First-principles data

We ran PBE+D3(BJ) on ZnTeO4 (Pnma) (remark: doubtful: it includes the strain energy of another functional's geometry) and found that its E_form is -1.0 eV atom⁻¹.